oxygen vacancy, amorphous InGaZnO4, 270 K/ps cooling, mean over samples | r²SCAN + transition-state theory (remark: a learned potential made the glass; not checked against measurements) | activation energy of the defect's diffusivity (charge +2, 100 to 400 °C): 1.38 eV